Calculated properties

Formula	Case	Functional	Remark	Arrhenius activation energy of molecular desorption (250 °C) [eV]	Log10 of the rate constant of molecular desorption in s⁻¹ (150 °C)	Log10 of the rate constant of molecular desorption in s⁻¹ (250 °C)	Log10 of the rate constant of molecular desorption in s⁻¹ (350 °C)	Log10 of the rate constant of molecular desorption in s⁻¹ (450 °C)
methylated amorphous SiO2 with 2.8 Si-CH3/nm² and 1.4 OH/nm² (model of SiOCH)	hydridodimethylaluminium adsorbed, lateral cell area: 1.45 nm²	transition-state theory on HSE06-D3(BJ)//r²SCAN+rVV10	not checked against measurements; one patch of a glass that a learned potential made; the slab may have a lower form	1.05	5.2	7.6	9.2	10.4
amorphous Al2O3 with 7.2 OH per nm²	(1,3-cyclohexadiene)(p-cymene)ruthenium adsorbed, 1.11 nm² cell	transition-state theory on rev-vdW-DF2//r²SCAN+rVV10	not checked against measurements; includes a surface proton's move; one patch of a glass that a learned potential made; the slab has a lower form	0.97	7.0	9.2	10.7	11.7